First-principles data

Crystal; Symmetry; Case; Functional; Result
Cd2GeSiBi4; I-4; at 3 GPa; r²SCAN; average volume per atom 32.1 Å³/atom
BaMgAg2Si; I-4m2; -; PET-MAD-S 1.6 (machine-learned potential); formation energy -0.22 eV atom⁻¹